Relaxed structures from a DFT study of interstitial B at the 90° Shockley partial in Ge (Fd-3m)

They can include metastable forms and reference structures, such as a clean host or a free molecule. Learned potentials proposed many of the starting structures, and made any amorphous part.

The defect in the dipole's cell (BGe576, charge +3), relaxed in r2SCAN:
577
Lattice="19.6782 -19.7375 0.0104 21.9969 19.7375 -0.0297 0 0 16.0607" pbc="T T T"
Ge 20.495 -16.853 0.019
Ge 22.781 -16.014 0.016
Ge 15.707 -13.591 0.014
Ge 22.691 -13.55 0.009
Ge 18.03 -12.754 0.014
Ge 24.974 -12.681 0.004
Ge 11.002 -10.312 0.022
Ge 18.01 -10.282 0.009
Ge 24.958 -10.231 -0.002
Ge 20.335 -9.458 0.004
Ge 20.375 -6.992 0.004
Ge 15.731 -6.17 0.002
Ge 22.702 -6.164 -0.004
Ge 8.622 -6.144 0.012
Ge 36.389 -3.862 0.008
Ge 8.54 -3.667 0.003
Ge 15.838 -3.698 0.004
Ge 22.817 -3.702 -0.001
Ge 3.845 -2.874 0.024
Ge 18.211 -2.888 0
Ge 18.523 -0.433 0.008
Ge 25.417 -0.415 -0.012
Ge 1.133 0.415 0.035
Ge 20.856 0.412 -0.009
Ge 35.477 2.762 -0.002
Ge 7.67 2.922 -0.002
Ge 21.146 2.867 0.001
Ge 28.128 2.86 0.003
Ge 14.354 3.016 0.015
Ge 30.539 3.597 0.038
Ge 23.486 3.705 0.002
Ge 37.785 3.676 -0.008
Ge 16.657 3.757 -0.001
Ge 30.621 6.094 0.022
Ge 16.723 6.194 -0.001
Ge 23.609 6.168 0
Ge 32.974 6.913 0.002
Ge 19.029 6.993 -0.006
Ge 25.946 6.984 0.005
Ge 19.06 9.442 -0.004
Ge 25.987 9.453 0
Ge 14.464 10.255 0.008
Ge 21.361 10.274 -0.008
Ge 28.319 10.266 0.008
Ge 14.447 12.691 0.025
Ge 21.333 12.734 -0.009
Ge 28.299 12.744 -0.003
Ge 16.755 13.455 -0.002
Ge 23.636 13.563 -0.01
Ge 23.539 16.026 -0.009
Ge 18.936 16.82 -0.006
Ge 3.498 -0.41 0.086
Ge 7.952 0.452 0.078
Ge 13.924 0.638 0.276
Ge 32.823 -0.38 1.192
Ge 11.604 0.648 1.309
Ge 11.037 3.001 1.842
Ge 12.204 -6.09 1.946
Ge 12.241 -3.584 1.879
Ge 8.718 7.083 1.932
Ge 17.029 -16.858 2.021
Ge 19.328 -16.018 2.025
Ge 19.223 -13.557 2.018
Ge 26.123 -13.514 1.996
Ge 14.499 -12.805 2.024
Ge 21.529 -12.733 2.013
Ge 14.498 -10.306 2.013
Ge 21.5 -10.271 2.009
Ge 28.385 -10.227 1.971
Ge 16.837 -9.471 2.019
Ge 30.702 -9.467 1.983
Ge 9.84 -9.439 2.029
Ge 23.806 -9.436 2.005
Ge 16.876 -6.99 2.022
Ge 23.842 -6.981 2.002
Ge 30.703 -7.04 1.981
Ge 9.851 -6.929 2.016
Ge 19.222 -6.176 2.013
Ge 26.155 -6.163 1.988
Ge 32.964 -6.158 2.016
Ge 5.047 -3.682 2.038
Ge 19.334 -3.707 2.02
Ge 26.265 -3.709 1.986
Ge 32.96 -3.681 2.012
Ge 35.291 -3.041 2.024
Ge 21.682 -2.878 2.006
Ge 28.587 -2.914 2.001
Ge 7.369 -2.824 2.047
Ge 14.684 -2.823 1.989
Ge 35.095 -0.609 1.986
Ge 28.78 -0.456 1.979
Ge 21.934 -0.418 2.015
Ge 17.49 0.413 2.039
Ge 24.28 0.424 1.99
Ge 39.393 0.419 1.997
Ge 4.26 2.895 2.018
Ge 17.714 2.871 2.012
Ge 24.625 2.876 2.013
Ge 34.178 3.507 2.011
Ge 20.033 3.695 2.009
Ge 27.003 3.684 2.028
Ge 6.508 3.777 1.981
Ge 13.268 3.896 1.994
Ge 34.154 6.038 2.002
Ge 20.149 6.155 2.005
Ge 27.109 6.157 2.016
Ge 13.297 6.302 2.003
Ge 29.473 6.938 2.04
Ge 15.609 7.027 2.004
Ge 22.464 6.992 2.005
Ge 29.505 9.438 2.017
Ge 15.619 9.455 2.006
Ge 22.51 9.456 2.004
Ge 17.921 10.25 2.008
Ge 24.827 10.285 2.004
Ge 17.898 12.689 2.013
Ge 24.809 12.753 2.003
Ge 20.177 13.545 2.001
Ge 27.128 13.586 2.003
Ge 20.085 16.001 2.001
Ge 22.36 16.847 1.999
Ge 22.035 19.312 2.008
Ge 15.176 -0.39 2.087
Ge 4.671 0.44 2.094
Ge 31.7 2.783 2.091
Ge 7.084 -0.353 2.202
Ge 31.028 0.388 2.547
Ge 11.739 -0.358 3.611
Ge 11.139 -2.768 3.913
Ge 9.884 3.859 3.862
Ge 9.869 6.285 3.917
Ge 20.501 -16.847 4.037
Ge 22.785 -16.01 4.035
Ge 15.733 -13.57 4.028
Ge 22.682 -13.554 4.023
Ge 18.051 -12.744 4.027
Ge 24.973 -12.725 4.014
Ge 11.009 -10.304 4.03
Ge 18.023 -10.277 4.022
Ge 24.938 -10.277 4.01
Ge 20.344 -9.458 4.017
Ge 27.234 -9.459 3.988
Ge 13.337 -9.433 4.012
Ge 20.383 -6.993 4.016
Ge 27.242 -7.029 3.997
Ge 13.356 -6.929 3.989
Ge 29.553 -6.293 3.989
Ge 22.703 -6.165 4.009
Ge 8.693 -6.054 4.035
Ge 15.718 -6.137 4.028
Ge 29.588 -3.887 4
Ge 15.796 -3.655 4.037
Ge 22.819 -3.705 4.005
Ge 8.681 -3.531 4.028
Ge 3.822 -2.879 4.036
Ge 18.189 -2.871 4.03
Ge 25.143 -2.881 3.993
Ge 3.479 -0.415 4.046
Ge 25.356 -0.421 3.999
Ge 38.319 -0.431 4.007
Ge 1.153 0.426 4.03
Ge 27.674 0.383 3.977
Ge 35.988 0.41 3.996
Ge 28.156 2.822 4.04
Ge 35.514 2.848 4.009
Ge 14.287 2.905 3.98
Ge 21.15 2.869 4.021
Ge 7.615 3.024 4.017
Ge 16.601 3.699 4.012
Ge 23.488 3.708 4.015
Ge 37.829 3.703 4.001
Ge 16.701 6.152 4.007
Ge 23.615 6.176 4.013
Ge 32.998 6.924 4.016
Ge 19.012 6.965 4.011
Ge 25.952 7.002 4.013
Ge 12.16 7.079 4.004
Ge 19.054 9.416 4.009
Ge 12.156 9.501 4.001
Ge 26.003 9.479 4.011
Ge 14.463 10.279 3.993
Ge 21.352 10.263 4.01
Ge 28.341 10.311 4.012
Ge 14.447 12.718 3.99
Ge 21.328 12.725 4.008
Ge 28.346 12.804 4.007
Ge 16.748 13.499 4.018
Ge 23.628 13.557 4.008
Ge 23.527 16.018 4.006
Ge 18.944 16.84 4.01
Ge 36.384 -3.802 4.05
Ge 31.811 -2.965 4.109
Ge 18.488 -0.415 4.096
Ge 14.034 0.442 4.068
Ge 20.848 0.414 4.051
Ge 30.601 3.591 4.139
Ge 30.64 6.097 4.072
Ge 8.04 0.635 4.307
Ge 31.201 -0.652 4.777
Ge 10.354 0.639 5.343
Ge 28.902 -0.639 5.808
Ge 10.915 2.983 5.87
Ge 19.323 -16.024 6.049
Ge 19.218 -13.562 6.041
Ge 26.114 -13.506 6.038
Ge 14.556 -12.738 6.035
Ge 21.524 -12.742 6.035
Ge 14.529 -10.261 6.019
Ge 21.489 -10.281 6.03
Ge 28.384 -10.254 5.992
Ge 23.794 -9.458 6.018
Ge 30.687 -9.46 6.019
Ge 9.842 -9.442 6.039
Ge 16.862 -9.448 6.029
Ge 16.896 -6.978 6.025
Ge 23.819 -7.007 6.019
Ge 30.689 -7.038 6.017
Ge 9.852 -6.937 6.037
Ge 32.994 -6.275 6.027
Ge 19.238 -6.17 6.023
Ge 26.124 -6.204 6.006
Ge 12.2 -6.094 6.013
Ge 32.979 -3.857 6.044
Ge 26.186 -3.767 6.01
Ge 5.029 -3.698 6.035
Ge 19.355 -3.706 6.025
Ge 12.229 -3.592 5.988
Ge 28.486 -3.024 5.986
Ge 21.704 -2.876 6.018
Ge 35.202 -2.938 6.011
Ge 7.333 -2.816 6.027
Ge 34.972 -0.462 5.989
Ge 21.987 -0.421 6.041
Ge 24.316 0.428 6.022
Ge 39.419 0.423 6.017
Ge 4.257 2.904 6.037
Ge 17.696 2.865 6.026
Ge 24.627 2.883 6.023
Ge 13.226 3.744 5.994
Ge 20.024 3.687 6.023
Ge 26.995 3.698 6.018
Ge 34.324 3.682 6.04
Ge 6.513 3.794 6.047
Ge 20.144 6.149 6.02
Ge 13.262 6.192 5.998
Ge 27.105 6.17 6.021
Ge 34.232 6.154 6.023
Ge 8.728 7.049 5.953
Ge 15.572 6.987 6.002
Ge 22.461 6.985 6.018
Ge 29.455 6.986 6.037
Ge 15.598 9.43 5.995
Ge 22.508 9.45 6.017
Ge 29.498 9.47 6.023
Ge 17.908 10.228 6.01
Ge 24.825 10.278 6.017
Ge 17.895 12.67 6.009
Ge 24.803 12.745 6.015
Ge 20.172 13.545 6.012
Ge 27.12 13.573 6.013
Ge 20.093 16.005 6.014
Ge 22.37 16.85 6.019
Ge 22.079 19.322 6.026
Ge 17.021 -16.857 6.053
Ge 14.641 -2.821 6.07
Ge 6.798 -0.379 6.142
Ge 4.49 0.433 6.089
Ge 17.315 0.42 6.106
Ge 32 2.82 6.114
Ge 14.892 -0.352 6.209
Ge 32.701 0.416 6.311
Ge 10.228 -0.391 7.623
Ge 10.864 -2.803 7.92
Ge 27.921 0.368 7.885
Ge 9.886 3.843 7.912
Ge 22.683 -13.557 8.046
Ge 24.966 -12.694 8.038
Ge 18.018 -10.271 8.044
Ge 24.943 -10.248 8.03
Ge 13.348 -9.456 8.03
Ge 20.341 -9.453 8.038
Ge 27.247 -9.434 8.001
Ge 13.384 -6.968 8.005
Ge 20.379 -6.987 8.039
Ge 27.273 -6.992 8.012
Ge 15.738 -6.163 8.036
Ge 22.704 -6.163 8.03
Ge 29.583 -6.202 8.025
Ge 8.624 -6.143 8.043
Ge 29.626 -3.76 8.015
Ge 36.361 -3.813 7.985
Ge 8.541 -3.666 8.034
Ge 15.844 -3.693 8.037
Ge 22.817 -3.698 8.036
Ge 18.218 -2.883 8.034
Ge 25.149 -2.87 8.02
Ge 18.532 -0.429 8.048
Ge 25.508 -0.421 7.977
Ge 38.341 -0.443 8.022
Ge 20.87 0.41 8.034
Ge 36.034 0.373 8.013
Ge 28.197 2.837 7.985
Ge 7.667 2.921 8.03
Ge 21.147 2.866 8.032
Ge 14.35 3.016 8.043
Ge 30.604 3.63 8.022
Ge 23.486 3.704 8.027
Ge 37.821 3.7 8.044
Ge 16.651 3.76 8.025
Ge 30.642 6.123 8.02
Ge 16.718 6.198 8.017
Ge 23.607 6.169 8.028
Ge 9.86 6.266 7.963
Ge 32.998 6.941 8.025
Ge 12.159 7.04 8.002
Ge 19.027 6.991 8.023
Ge 25.943 6.988 8.026
Ge 19.06 9.438 8.021
Ge 12.158 9.464 8.003
Ge 25.987 9.457 8.026
Ge 14.473 10.22 8.01
Ge 21.359 10.276 8.022
Ge 28.317 10.277 8.032
Ge 14.464 12.642 8.008
Ge 21.333 12.736 8.022
Ge 28.299 12.752 8.025
Ge 16.744 13.486 7.998
Ge 23.635 13.566 8.025
Ge 23.542 16.029 8.029
Ge 18.925 16.827 8.008
Ge 20.488 -16.854 8.067
Ge 22.776 -16.019 8.057
Ge 15.726 -13.569 8.053
Ge 18.045 -12.742 8.051
Ge 11.011 -10.293 8.051
Ge 31.939 -3.023 8.079
Ge 3.848 -2.873 8.063
Ge 3.491 -0.41 8.145
Ge 1.122 0.414 8.116
Ge 7.951 0.452 8.111
Ge 35.517 2.816 8.053
Ge 13.921 0.638 8.307
Ge 32.529 -0.676 8.486
Ge 11.601 0.647 9.339
Ge 34.721 -0.675 9.792
Ge 12.242 -3.582 9.91
Ge 11.036 2.999 9.872
Ge 26.118 -13.521 10.03
Ge 14.498 -10.306 10.047
Ge 21.496 -10.276 10.044
Ge 28.374 -10.245 10.006
Ge 30.686 -9.492 10.024
Ge 23.803 -9.439 10.04
Ge 30.686 -7.071 10.024
Ge 23.841 -6.983 10.038
Ge 9.852 -6.928 10.048
Ge 33.002 -6.372 10.045
Ge 19.225 -6.174 10.048
Ge 26.155 -6.163 10.023
Ge 12.205 -6.088 9.978
Ge 33.023 -3.976 10.025
Ge 26.255 -3.707 10.03
Ge 35.249 -3.054 10.004
Ge 21.692 -2.874 10.043
Ge 28.578 -2.904 10.032
Ge 14.685 -2.821 10.02
Ge 28.809 -0.451 10.015
Ge 21.99 -0.418 10.041
Ge 24.368 0.415 10.002
Ge 17.712 2.879 10.04
Ge 24.643 2.873 10.022
Ge 34.162 3.523 10.043
Ge 20.033 3.697 10.038
Ge 27.02 3.674 10.003
Ge 6.507 3.771 10.016
Ge 13.267 3.894 10.024
Ge 34.151 6.047 10.032
Ge 20.147 6.156 10.034
Ge 27.117 6.152 10.021
Ge 13.295 6.299 10.033
Ge 15.61 7.016 10.028
Ge 22.464 6.991 10.033
Ge 29.473 6.955 10.04
Ge 8.712 7.068 9.967
Ge 15.622 9.439 10.024
Ge 29.504 9.449 10.034
Ge 22.508 9.456 10.033
Ge 17.917 10.253 10.023
Ge 24.827 10.282 10.032
Ge 17.887 12.694 10.017
Ge 24.809 12.75 10.034
Ge 20.167 13.546 10.027
Ge 27.129 13.582 10.037
Ge 20.072 16.002 10.019
Ge 22.348 16.846 10.032
Ge 17.004 -16.877 10.085
Ge 19.309 -16.031 10.074
Ge 19.211 -13.568 10.06
Ge 14.493 -12.805 10.058
Ge 21.52 -12.739 10.052
Ge 16.837 -9.471 10.054
Ge 9.842 -9.438 10.06
Ge 16.879 -6.989 10.056
Ge 5.048 -3.686 10.072
Ge 19.34 -3.703 10.056
Ge 7.37 -2.827 10.08
Ge 15.176 -0.388 10.117
Ge 4.678 0.437 10.136
Ge 17.489 0.419 10.07
Ge 31.124 0.419 10.064
Ge 39.282 0.389 10.101
Ge 31.692 2.832 10.085
Ge 4.26 2.89 10.055
Ge 21.97 19.303 10.079
Ge 7.091 -0.355 10.238
Ge 11.741 -0.359 11.641
Ge 11.139 -2.769 11.944
Ge 9.886 3.852 11.894
Ge 9.868 6.276 11.95
Ge 24.978 -12.716 12.047
Ge 24.949 -10.261 12.043
Ge 13.33 -9.441 12.045
Ge 27.248 -9.436 12.022
Ge 27.269 -6.993 12.031
Ge 13.354 -6.934 12.021
Ge 22.706 -6.163 12.044
Ge 29.584 -6.226 12.031
Ge 29.636 -3.785 12.038
Ge 36.383 -3.831 12.026
Ge 22.827 -3.701 12.046
Ge 31.982 -3.082 12.034
Ge 25.158 -2.863 12.036
Ge 31.917 -0.662 12.03
Ge 25.431 -0.408 12.043
Ge 27.775 0.429 12.04
Ge 14.289 2.905 12.01
Ge 21.159 2.869 12.044
Ge 28.132 2.873 12.047
Ge 7.618 3.019 12.049
Ge 37.73 3.622 12.045
Ge 16.601 3.705 12.044
Ge 23.502 3.703 12.032
Ge 16.699 6.159 12.043
Ge 23.619 6.171 12.037
Ge 32.982 6.913 12.046
Ge 19.01 6.971 12.039
Ge 25.96 6.991 12.031
Ge 12.158 7.065 12.038
Ge 19.047 9.424 12.034
Ge 12.154 9.483 12.036
Ge 26.006 9.469 12.035
Ge 14.478 10.206 12.039
Ge 21.348 10.263 12.039
Ge 28.344 10.3 12.042
Ge 14.473 12.619 12.042
Ge 21.32 12.723 12.036
Ge 28.348 12.795 12.038
Ge 16.742 13.473 12.03
Ge 23.623 13.55 12.037
Ge 23.518 16.01 12.035
Ge 18.926 16.829 12.029
Ge 20.501 -16.851 12.073
Ge 22.786 -16.008 12.069
Ge 15.68 -13.632 12.064
Ge 22.685 -13.55 12.057
Ge 18.011 -12.781 12.063
Ge 11.004 -10.312 12.065
Ge 18.005 -10.305 12.056
Ge 20.332 -9.472 12.051
Ge 20.381 -7.002 12.05
Ge 8.693 -6.058 12.066
Ge 15.715 -6.14 12.059
Ge 15.794 -3.656 12.068
Ge 8.682 -3.536 12.06
Ge 3.815 -2.887 12.068
Ge 18.187 -2.87 12.06
Ge 38.031 -0.486 12.053
Ge 3.474 -0.423 12.078
Ge 18.497 -0.413 12.118
Ge 35.456 0.217 12.08
Ge 1.142 0.421 12.062
Ge 14.034 0.443 12.096
Ge 20.866 0.412 12.067
Ge 35.382 2.727 12.062
Ge 30.532 3.642 12.105
Ge 30.619 6.124 12.07
Ge 8.052 0.632 12.337
Ge 10.361 0.638 13.376
Ge 10.92 2.982 13.902
Ge 14.494 -10.314 14.049
Ge 28.382 -10.258 14.022
Ge 30.681 -9.468 14.049
Ge 23.805 -9.44 14.048
Ge 26.158 -6.153 14.038
Ge 12.197 -6.098 14.044
Ge 33.062 -3.954 14.042
Ge 26.259 -3.701 14.042
Ge 12.227 -3.594 14.018
Ge 21.696 -2.879 14.049
Ge 28.583 -2.894 14.042
Ge 28.903 -0.454 14.023
Ge 24.318 0.428 14.045
Ge 39.323 0.386 13.987
Ge 13.23 3.74 14.027
Ge 20.03 3.689 14.047
Ge 13.266 6.187 14.032
Ge 20.146 6.153 14.048
Ge 8.727 7.046 13.983
Ge 22.467 6.982 14.045
Ge 22.508 9.447 14.045
Ge 17.906 10.228 14.043
Ge 24.828 10.269 14.045
Ge 17.887 12.67 14.04
Ge 24.803 12.737 14.042
Ge 20.166 13.539 14.043
Ge 27.12 13.564 14.043
Ge 20.075 15.998 14.042
Ge 22.355 16.843 14.042
Ge 22.026 19.309 14.023
Ge 16.993 -16.885 14.07
Ge 19.301 -16.038 14.073
Ge 19.209 -13.573 14.069
Ge 26.117 -13.507 14.068
Ge 14.485 -12.813 14.067
Ge 21.519 -12.742 14.064
Ge 21.495 -10.277 14.06
Ge 9.838 -9.45 14.072
Ge 16.834 -9.481 14.058
Ge 16.881 -7.002 14.054
Ge 23.844 -6.981 14.051
Ge 30.68 -7.048 14.05
Ge 9.85 -6.943 14.069
Ge 32.994 -6.352 14.053
Ge 19.226 -6.183 14.053
Ge 5.029 -3.706 14.063
Ge 19.346 -3.715 14.053
Ge 35.288 -3.064 14.057
Ge 7.332 -2.82 14.055
Ge 14.638 -2.821 14.099
Ge 21.987 -0.422 14.061
Ge 4.505 0.433 14.106
Ge 17.316 0.422 14.127
Ge 31.709 2.729 14.095
Ge 4.265 2.903 14.064
Ge 17.7 2.868 14.056
Ge 24.62 2.884 14.053
Ge 34.146 3.514 14.076
Ge 26.982 3.706 14.054
Ge 6.517 3.794 14.076
Ge 34.143 6.038 14.06
Ge 27.1 6.172 14.053
Ge 15.574 6.983 14.052
Ge 29.456 6.967 14.075
Ge 15.6 9.424 14.061
Ge 29.497 9.454 14.059
Ge 6.807 -0.382 14.165
Ge 14.892 -0.352 14.235
Ge 31.326 0.254 14.155
Ge 34.592 -0.74 14.312
B 32.677 -0.771 15.304
Ge 10.23 -0.392 15.655
Ge 32.028 -2.794 15.922
Ge 9.888 3.844 15.942
Ge 27.263 -9.405 16.027
Ge 13.378 -6.979 16.033
Ge 27.303 -6.954 16.041
Ge 29.618 -6.139 16.048
Ge 29.723 -3.676 16.043
Ge 25.149 -2.868 16.049
Ge 10.863 -2.804 15.95
Ge 38.34 -0.452 16.038
Ge 36.02 0.327 15.997
Ge 27.77 0.415 16.016
Ge 9.863 6.268 15.993
Ge 12.163 7.041 16.032
Ge 12.162 9.464 16.032
Ge 13.337 -9.471 16.058
